1. rutile TiO2 supercell (8 formula units) with 2 Ga and 2 Sb substituting for Ti atoms, lowest arrangement found, stress-free, space group Cmmm: r²SCAN+rVV10 (remark: not checked against measurements) proportion of the valence band edge derived from oxygen states 0.99, relative contribution of Ti orbitals to the CB edge 0.70, relative contribution of O orbitals to the CB edge 0.12, relative contribution of Ga orbitals to the CB edge 0.09, relative contribution of Sb orbitals to the CB edge 0.09